Computed values

Q: What does r2SCAN+SOC give for a (111)-oriented In₂La₆N surface (space group Fm3̄m, no. 225) (11.6 Å thin film)?
A: The density of states within about 0.2 eV of the Fermi level is 1.099 states/eV per atom.

Task: estimate the HSE result for a (101̄1)-oriented Al₇Ta₆ surface (space group R3̄m, no. 166) (8.7 Å thin film).
Answer: density of states within about 0.2 eV of the Fermi level 0.445 states/eV per atom

Q: What does r²SCAN give for a (10-10) film of VAl5 (about 13 Å thick ({11-20} on the underlying hexagonal axes), with Tl for the outermost Al) (remark: doubtful)?
A: The density of states within about 0.2 eV of the Fermi level is 0.452 states/eV per atom, the spin polarisation near the Fermi level is -2.23 % and the largest spin moment on one atom is 2.799 μB.

Q: What does HSE give for a (100)-oriented Zn₂Ag₃Mg₃ surface (space group Immm, no. 71) (8.3 Å thin film) (remark: doubtful)?
A: The density of states within about 0.2 eV of the Fermi level is 0.226 states/eV per atom.

Q: What does vdW-DF3-opt2 give for a (112̄0)-oriented WNbTa₂C₂ surface (space group P3m1, no. 156) (4.6 Å thin film)?
A: The density of states within about 0.2 eV of the Fermi level is 0.817 states/eV per atom.

Task: estimate the r²SCAN result for a (100) film of Cu₇Ag (roughly 7 Å in thickness, outermost Ag sites occupied by Ti).
Answer: density of states within about 0.2 eV of the Fermi level 0.508 states/eV per atom

Task: estimate the r²SCAN result for a (101̄0)-oriented Zr₂HfC₃ surface (space group P3̄m1, no. 164) (5.7 Å thin film).
Answer: density of states within about 0.2 eV of the Fermi level 0.521 states/eV per atom

Q: What does r2SCAN+D3(BJ) give for Ag₂Nb₃ (space group I4/mmm, no. 139)?
A: The density of states within about 0.2 eV of the Fermi level is 0.622 states/eV per atom.

Task: estimate the LDA result for a (10-11) film of AlP₃ (roughly 10 Å in thickness, outermost Al sites occupied by Ge).
Answer: density of states within about 0.2 eV of the Fermi level 0.272 states/eV per atom

Q: What does HSE give for a (110)-oriented SnNiCoZr surface (space group F4̄3m, no. 216) (11.0 Å thin film)?
A: The density of states within about 0.2 eV of the Fermi level is 0.454 states/eV per atom.

Task: estimate the HISS result for a (110)-oriented La₂AsSe surface (space group P4/mmm, no. 123) (15.2 Å thin film) (remark: doubtful).
Answer: density of states within about 0.2 eV of the Fermi level 0.335 states/eV per atom

Q: What does r2SCAN+rVV10 give for the (001) surface of NaCrF6 (space group Fm-3m) (12.2 Å film) (remark: doubtful: the run may have ended in a false, metastable or unconverged electronic or spin state)?
A: The density of states within about 0.2 eV of the Fermi level is 0.329 states/eV per atom.

Task: estimate the BEEF-vdW result for a (001)-oriented IrZr₂P surface (space group P2₁/m, no. 11) (7.1 Å thin film).
Answer: density of states within about 0.2 eV of the Fermi level 0.512 states/eV per atom

Q: What does PBEsol+D3(BJ) give for the (101) surface of Ag2In2Sn (space group P4/mbm) (9.1 Å film) (remark: doubtful)?
A: The density of states within about 0.2 eV of the Fermi level is 0.400 states/eV per atom.

Task: estimate the vdW-DF-C09 result for the (110) surface of Y4IrAg3 (space group P4/mmm) (7.4 Å film).
Answer: density of states within about 0.2 eV of the Fermi level 0.824 states/eV per atom

Q: What does vdW-DF2 give for AlRhIrMg (space group F4̄3m, no. 216)?
A: The density of states within about 0.2 eV of the Fermi level is 0.292 states/eV per atom, the mean Fermi velocity is 8.661 10⁵ m/s, the shear modulus (Hill average) is 78.70 GPa, the Young's modulus (Hill average) is 200.6 GPa, the elastic constant C11 is 255.8 GPa and the elastic constant C12 is 94.68 GPa.